Calculated properties

Ba3AlS5 (I4/mcm) / r²SCAN+rVV10 / density: 4.12 g/cm³
CsNaZrSe3 (Cmcm) / r²SCAN+rVV10 shifted to the HSE06 gap / calculated onset above band gap: 0.19 eV / onset of direct absorption at 10 per μm: 2.65 eV / direct absorption at 589 nm: 0.00 per μm / efficiency of an ideal solar cell 0.5 μm thick by direct absorption: 13.1 %
La2PdPt3Zn4 (P-4m2) / r2SCAN (remark: metallic, and in good metals electrons carry most of the heat) / bulk over shear modulus: 5.10 / longitudinal sound speed: 3.69 km/s / transverse sound speed: 1.46 km/s / mean sound speed: 1.65 km/s / Debye temperature: 183 K / minimum lattice thermal conductivity: 0.51 W/(m K)
Ce6B2C3Br3 (P2/m) / r2SCAN / states at the Fermi level per eV per atom of its element (Ce 5d): 0.38 / states at the Fermi level per eV per atom of its element (Ce 4f): 0.55 / states at the Fermi level per eV per atom of its element (B 2p): 0.16 / states at the Fermi level per eV per atom of its element (C 2p): 0.054 / states at the Fermi level per eV per atom of its element (Br 4p): 0.019
CsSnI3 (Pnma) / r²SCAN+rVV10 / calculated band gap: 0.81 eV
RbHB2P2O9 (P21/c) / r²SCAN shifted to the HSE06 gap / refractive index at long wavelengths: 1.54 / electronic permittivity: 2.38 / refractive index at 589 nm: 1.55 / birefringence at long wavelengths: 0.019 / birefringence at 589 nm: 0.020 / Abbe number: 96
C10H10O2S2 (C2/c) / r²SCAN+rVV10 / electron density of states mass: 2.6 m_e / effective density of conduction states at 300 K: 1e+20 per cm³ / distance to the next conduction band: 0.04 eV / hole mass: 11 m_e / hole density of states mass: 11 m_e / effective density of valence states at 300 K: 9.3e+20 per cm³
RbC2N7O6 (P-1) / r2SCAN / elastic constant (C11): 14.8 GPa / elastic constant (C12): 7.0 GPa / elastic constant (C13): 7.0 GPa / elastic constant (C22): 20.3 GPa / elastic constant (C23): 7.2 GPa / elastic constant (C33): 21.6 GPa
UCoAl (P-62m) / r2SCAN / reflectance (450 nm): 55 % / reflectance (550 nm): 56 % / reflectance (633 nm): 59 % / reflectance (650 nm): 59 %
ErPt2Si2 (I4/mmm) / r2SCAN / resistivity times mean free path along worst axis: 12.5 ×10⁻¹⁶ Ω m²
Nb4FeGe3 (I4/mcm) / r2SCAN / resistivity times mean free path along worst axis: 27.8 ×10⁻¹⁶ Ω m² / spin polarisation of current: -2 %
Rh5Ge7 (I4mm) / r2SCAN / resistivity times mean free path along worst axis: 23.4 ×10⁻¹⁶ Ω m²
CsPbFe2Br8 (Cm) / r²SCAN+U+rVV10 shifted to the HSE06 gap / refractive index at 589 nm (at 23° from c): 1.93 / refractive index at 589 nm (at 16° from b): 2.03 / refractive index at 589 nm (at 35° from a): 2.07
VRh3Pt12 (P4/mmm) / r2SCAN / magnetisation: 0.17 T / spin polarisation at Fermi level: -16 %
BaCaRh2Ge2 (P4mm) / r²SCAN+rVV10 / unscreened plasma energy of free electrons: 2.93 eV / least unscreened plasma energy over polarisations: 2.77 eV / lowest plasmon: 10.43 eV / sunlight absorbed by an opaque piece: 52 % / daylight through a 10 nm film: 33 % / width of hyperbolic range: 0.00 eV
Li2DyIO6 (R-3) / r2SCAN / electron mass (in the ab plane): 1.2 m_e / electron mass (along c): 0.72 m_e
YCu2As2O4Te2 (C2/m) / r2SCAN / field gradient Vzz (As): -26.6 ×10²¹ V/m² / field gradient's asymmetry (As): 0.64 / quadrupole coupling size (As): 200 MHz / highest NQR line (As): 107 MHz / field gradient Vzz (O): 8.11 ×10²¹ V/m² / field gradient's asymmetry (O): 0.51
BaMnUO6 (P312) / r²SCAN+U / field gradient Vzz (Ba): -11.3 ×10²¹ V/m² / field gradient's asymmetry (Ba): 0.00 / quadrupole coupling size (Ba): 64.7 MHz / highest NQR line (Ba): 32.3 MHz / field gradient Vzz (Mn): -0.57 ×10²¹ V/m² / field gradient's asymmetry (Mn): 0.00
La3TiIn12 (P4/mmm) / r2SCAN / shear modulus: 27.6 GPa / Young's modulus: 71.0 GPa / Poisson ratio: 0.29 / density: 7.45 g/cm³ / hydrostatic bulk modulus: 55.3 GPa / universal anisotropy index: 0.09
La2Y3Pd2 (C2/m) / r2SCAN / field gradient Vzz (La): -10.7 ×10²¹ V/m² / field gradient's asymmetry (La): 0.47 / quadrupole coupling size (La): 53.4 MHz / highest NQR line (La): 11.2 MHz / field gradient Vzz (Pd): 7.09 ×10²¹ V/m² / field gradient's asymmetry (Pd): 0.84
Ca5Sb2Te2 (Cmce) / r²SCAN+rVV10 / electrons per atom (filled shells, Sb 5s): 1.8 / band centre from the valence band top (filled shells, Sb 5s): -8.93 eV / electrons per atom (filled shells, Sb 5p): 5.0 / band centre from the valence band top (filled shells, Sb 5p): -1.99 eV / electrons per atom (filled shells, Te 5s): 1.9 / band centre from the valence band top (filled shells, Te 5s): -11.55 eV
half-Heusler LuNiSb (F-43m) / HSE06 / calculated least direct gap: 1.49 eV / calculated band gap with spin-orbit coupling: 0.31 eV / calculated least direct gap with spin-orbit coupling: 1.36 eV
ZnFe3O(PO4)3 (P21/m) / r²SCAN+U / net magnetic moment: 0.25 μB/atom
RbRhSe2 (R-3m) / r2SCAN / electron mass (in the ab plane): 0.30 m_e / electron mass (along c): 0.58 m_e